- an extra C atom in amorphous Ta4N5, mean over cells: r2SCAN on a learned potential's geometries (remark: a learned potential made the glass) mean hop length along the easiest endless path 1.0 Å
- sapphire (aluminum(III) oxide), nearest-neighbor H_i–Si_Al pair, ground-state configuration in each charge state: DD-r2SCAN (remark: the supercell may bias an open shell's anisotropy; not checked against measurements) slope of the formation energy with tensile biaxial strain in the (001) plane (charge -1, Fermi level at the valence band top) -376 meV/%, slope of the formation energy with tensile strain under uniaxial stress along [100] (charge -1, Fermi level at the valence band top) -133 meV/%
- oxygen-deficient Mg-doped rutile TiO2 (1 Ti-site Mg and 1 O vacancy in 8 f.u.), lowest-energy arrangement considered, +2% biaxial epitaxial strain, (001) film, space group Cm, No. 8, ideal rutile axes ordered a ≤ b: LDA (remark: not checked against measurements; functionals disagree on whether it's polar; undoped rutile TiO2 comes out much too soft; includes local shifts around the defects) mean polar displacement of Ti along a 0.003 Å, mean polar displacement of Ti along b 0.003 Å, mean polar displacement of Ti along c 0.091 Å, ionic polarization from formal charges 14.8 μC/cm²
- SiO2 in non-crystalline form, one CH4 molecule, lowest-energy site in one cell, centered 3 Å from the nearest atom of the pristine glass, shortest contact H–O 2.44 Å: PBE0-D3(BJ) on r2SCAN+rVV10 geometries (remark: not checked against measurements; a learned potential made the glass) solution energy (from the free gas, negative if bound) -0.24 eV
- fluorinated monoclinic ZrO2(-111), with 18.0 F per nm², reaction Zr(CH3)* + F* + CH4(g) → Zr(CH3)2* + HF(g) at a top Zr atom (originally bonded to already come out onto the surface, 6.4 Å from its site, and has 6 F), in a rebuilt form of the surface, 1.33 nm² cell: ωB97M-V//r2SCAN+rVV10 (remark: not checked against measurements; includes a rearrangement of the surface; the surface has many rebuilt forms, and lower ones may exist; the surface is metastable, as it has a lower form) reaction energy of the ligand's uptake 2.70 eV
- hydrogenated amorphous silicon carbonitride (SiCN:H) with 39% H (modelled as Si36N22C28H54), reaction Si-H + HF → Si-F + H2 of one molecule with one Si-H bond, at one 1.49 Å bond picked for a low transition state, with the attacked Si bonded to 1 H, 2 N and 1 C, and the leaving H to 1 Si, at the transition state: r2SCAN+rVV10 (remark: the glass is a bond-switching model; other bonds change too; the highest of 2 saddles) Bader charge of the attacked Si 2.83 e, Bader charge of the leaving H -0.01 e, Bader charge of the molecule's F -0.87 e, Bader charge of the transferred H 0.01 e
- gaseous GeH3Me: PBE0-D3(BJ) Ge-H distance (centre to ligand) 1.530 Å, Ge-C distance (centre to ligand) 1.946 Å, intrinsic atomic orbital charge on the central Ge 0.51 e, Bader charge on the central Ge 1.43 e
- amorphous In-Ga-Zn oxide (In:Ga:Zn = 5:1:6), Zn atom (bonded to 4 O; 2.24 Å from the defect) at an O vacancy holding one H (charge -1; as H on metal; the missing O was bonded to 1 In and 3 Zn; nearest metals Zn at 1.6 Å, Zn at 1.8 Å, In at 2.0 Å, Zn at 2.2 Å and Zn at 3.1 Å): HSE06 on r2SCAN geometries (remark: such values missed their lab check; a learned potential made the glass; it may ionize in a larger cell; metals trap two of the electrons, and in HSE06 such forms are almost never as stable as charge +1) quadrupole coupling C_Q of ⁶⁷Zn -29.6 MHz
- HBr(ads) on Si-terminated TiSi2(111), C54 phase: rev-vdW-DF2 zero-point energy change on adsorption 0.02 eV, net Bader charge on the adsorbate -0.09 e, work function change on adsorption (one adsorbate per 1.36 nm²) 0.23 eV, highest harmonic wavenumber of the adsorbate 2121 cm-1
- amorphous indium gallium zinc oxide with an atomic ratio of In:Ga:Zn = 1:1:4, O atom (neighbours Zn at 2.01 Å (which has 4 O), Zn at 2.02 Å (4 O), Zn at 2.05 Å (4 O), Zn at 2.07 Å (4 O); 1.93 Å from the defect) at an O vacancy (charge +2; the missing O was bonded to 4 Zn; nearest metals Zn at 2.0 Å, Zn at 2.1 Å, Zn at 2.2 Å, Zn at 2.8 Å and Zn at 3.3 Å), broadening of 1 eV, energy axis shifted so the ZnO peak matches experiment: r2SCAN with half a core hole (remark: such values missed their lab check; a learned potential made the glass) onset of the O K-edge absorption (where the cross-section reaches 0.25 Mb) 531.27 eV, centroid of the O K-edge absorption (over 528 to 548 eV) 538.67 eV, peak energy of the O K-edge absorption (1st of 3 peaks) 534.6 eV, peak energy of the O K-edge absorption (2nd of 3 peaks) 538.1 eV, peak energy of the O K-edge absorption (3rd of 3 peaks) 541.9 eV
- gaseous Nb(SH)⁺, quartet, cation of: (sulfanyl)niobium: ωB97X-D3(BJ) harmonic wavenumber (mode 1 of 3 in ascending order) 441 cm-1, harmonic wavenumber (mode 2 of 3 in ascending order) 497 cm-1, harmonic wavenumber (mode 3 of 3 in ascending order) 2672 cm-1
- initially unpassivated InP(110) with fluorine adsorbed to an areal density of 2.7 atoms/nm², removal of one surface atom as In(g), 1.47 nm² supercell: RPBE//r2SCAN+rVV10 (remark: not checked against measurements; a rebuilt layer, which a real surface needn't reach; an upper bound) removal energy (at the easiest site found, with any ligands taken from the surface) 3.50 eV
- gas-phase ion-pair formation e⁻ + SnHMe2 → SnMe2⁺ + H⁻ + e⁻: PBE0-D3(BJ)//ωB97X-D3(BJ) (remark: not checked against measurements) thermochemical threshold energy at 0 K 8.92 eV
- amorphous HfO2 surface with an OH density of 6.7 nm⁻², reaction PH2(tBu) → C4H10P* + H* (by P-H scission, with the H going to the surface's O; PH2(tBu) = (tert-butyl)phosphine), 10 Pa gas pressure, 1.19 nm² cell: transition-state theory on HSE06-D3(BJ)//r2SCAN+rVV10 (remark: r2SCAN+rVV10 missed its lab check on sticking probabilities; a by-product's leaving isn't counted; one patch of a glass that a learned potential made; other bonds change too; the product can fall back, so it assumes a further step that takes 1 s) log10 of the net rate per site in s⁻¹, ignoring competing reactions (150 °C) -10.8, log10 of the net rate per site in s⁻¹, ignoring competing reactions (250 °C) -10.8, log10 of the net rate per site in s⁻¹, ignoring competing reactions (350 °C) -11.3, log10 of the net rate per site in s⁻¹, ignoring competing reactions (450 °C) -11.6
- gas-phase dissociative ionization e⁻ + AlF3(NHMe2) → AlF2(NHMe2) + F⁺ + 2 e⁻: ωB97M-V//ωB97X-D3(BJ) (remark: not checked against measurements) thermochemical threshold energy at 0 K 24.69 eV
- near-interface Ga dangling bond with three N back-bonds at Si3N4 on both polar faces of Al0.25Ga0.75N, 0.6 Å into the Al0.25Ga0.75N from interface 1, the metal face, (0001), of Al0.25Ga0.75N against Si3N4, total charge +1, reaction: Ga-H + H on an anion → bare Ga + H2: r2SCAN + transition-state theory with a kT/h prefactor (remark: one path at one site in one model; not checked against measurements) log10 of the zero-point-corrected forward rate per second (at 125 °C) -1.8, log10 of the zero-point-corrected forward rate per second (at 400 °C) 4.4, log10 of the zero-point-corrected reverse rate per second (at 125 °C) 8.2, log10 of the zero-point-corrected reverse rate per second (at 400 °C) 10.4